Cs2NbSbO6 [Fm-3m]; HSE06; theoretical E_g 2.66 eV
SiC [P-6m2], two-dimensional structure, 2 monolayers; HSE06; theoretical minimum direct band gap 2.893 eV; vs experiment: bulk SiC (cubic, F-43m): smallest direct gap = 6.0 eV (300 K)